Computed values

Calculations on Bi2Li4KI (P4/mmm) with r2SCAN+rVV10 yield a total magnetic moment per atom of 0.0 μB per atom.
With r2SCAN+rVV10, we obtain for Li2CN2 (I4/mmm) a total magnetic moment per atom of 0.0 μB per atom.
With r2SCAN meta-GGA, we obtain for Ra3KF6 (R-3m) a total magnetic moment per atom of 0.0 μB per atom.
With DFT (PBEsol), we obtain for Zn2Sr (P6/mmm) a total magnetic moment per atom of 0.0 μB per atom.
Calculations on CsTlI2O6 (R3m) with r2SCAN meta-GGA yield a total magnetic moment per atom of 0.0 μB per atom.
Calculations on Rb4K3NaO4 (P-43m) with r2SCAN meta-GGA yield a total magnetic moment per atom of 0.0 μB per atom.
With r2SCAN meta-GGA, we obtain for Rb3C2N2Br (P-3m1) a total magnetic moment per atom of 0.0 μB per atom.
With r2SCAN+rVV10, we obtain for Sn2Sb2Se5 (P-3m1) a total magnetic moment per atom of 0.0 μB per atom.